{"formula": "orthorhombic Na5O4Y", "sg": "Immm", "xc": "r2SCAN meta-GGA", "phonon thermal conductivity κph in the direction where it is highest, from the Boltzmann equation with r2SCAN at room temperature [W/mK]": 6.99}
{"formula": "huntite-type yttrium gallium borate", "sg": "R32", "xc": "r2SCAN meta-GGA", "phonon thermal conductivity κph in the direction where it is highest, from the Boltzmann equation with r2SCAN at room temperature [W/mK]": 6.07}
{"formula": "orthorhombic Cu2MgS2Se2Si", "sg": "Pmn2_1", "case": "temperature: 300", "xc": "r2SCAN meta-GGA", "phonon thermal conductivity κph in the direction where it is highest, from the Boltzmann equation with r2SCAN at room temperature [W/mK]": 4.62, "isotopically pure average lattice thermal conductivity at room temperature (r2SCAN, BTE) [W/mK]": 3.96, "r2SCAN BTE 4ph share of heat-carrying phonon scattering at room temperature [%]": 13.8, "phonon mean free path at which the normalized cumulative κL reaches 0.5 (BTE with r2SCAN, T = 300 K) [nm]": 115.8, "lattice contribution to the thermal conductivity along a at room temperature (Boltzmann transport, r2SCAN functional) [W/mK]": 4.62, "lattice thermal conductivity along the b axis at room temperature (BTE, r2SCAN) [W/mK]": 3.17}
{"formula": "tetragonal CuGaTe4Zn2", "sg": "I-42m", "xc": "r2SCAN meta-GGA", "phonon thermal conductivity κph in the direction where it is highest, from the Boltzmann equation with r2SCAN at room temperature [W/mK]": 12.21}
{"formula": "monoclinic GeNd2O5", "sg": "P2_1/c", "xc": "r2SCAN meta-GGA", "phonon thermal conductivity κph in the direction where it is highest, from the Boltzmann equation with r2SCAN at room temperature [W/mK]": 1.66}
{"formula": "Cu2MgGeTeSe3", "sg": "Cm", "xc": "r2SCAN meta-GGA", "phonon thermal conductivity κph in the direction where it is highest, from the Boltzmann equation with r2SCAN at room temperature [W/mK]": 4.75}
{"formula": "tetragonal Na2O3Zn2", "sg": "P4_32_12", "xc": "r2SCAN meta-GGA", "phonon thermal conductivity κph in the direction where it is highest, from the Boltzmann equation with r2SCAN at room temperature [W/mK]": 3.71}
{"formula": "tetragonal AlNaS4Zn2", "sg": "I-42m", "xc": "r2SCAN+rVV10", "phonon thermal conductivity κph in the direction where it is highest, from the Boltzmann equation with r2SCAN at room temperature [W/mK]": 5.86}
{"formula": "monoclinic Al10O19Si2", "sg": "Pm", "xc": "r2SCAN+rVV10", "phonon thermal conductivity κph in the direction where it is highest, from the Boltzmann equation with r2SCAN at room temperature [W/mK]": 34.06}
{"formula": "tetragonal zirconia", "case": "temperature: 300, grain: 1", "xc": "r2SCAN meta-GGA", "phonon thermal conductivity κph in the direction where it is highest, from the Boltzmann equation with r2SCAN at room temperature [W/mK]": 6.04, "isotopically pure average lattice thermal conductivity at room temperature (r2SCAN, BTE) [W/mK]": 5.49, "r2SCAN BTE 4ph share of heat-carrying phonon scattering at room temperature [%]": 12.6, "phonon mean free path at which the normalized cumulative κL reaches 0.5 (BTE with r2SCAN, T = 300 K) [nm]": 2.9, "lattice contribution to the thermal conductivity along a at room temperature (Boltzmann transport, r2SCAN functional) [W/mK]": 6.04, "lattice thermal conductivity along the b axis at room temperature (BTE, r2SCAN) [W/mK]": 6.04, "experiment": "thermal conductivity 2.5 W/(m K) (tetragonal, ceramic, 293 K, Y2O3-stabilised (Y-TZP))"}
{"formula": "Ga3AlO6", "sg": "P-1", "xc": "r2SCAN meta-GGA", "phonon thermal conductivity κph in the direction where it is highest, from the Boltzmann equation with r2SCAN at room temperature [W/mK]": 17.51}
{"formula": "MgMo3S4", "sg": "P-1", "xc": "r2SCAN meta-GGA", "phonon thermal conductivity κph in the direction where it is highest, from the Boltzmann equation with r2SCAN at room temperature [W/mK]": 2.93}